{"compound": "FePtPdNi", "space_group": "Pmmm", "method": "WC", "net magnetization [Bohr magnetons per atom]": 1.2}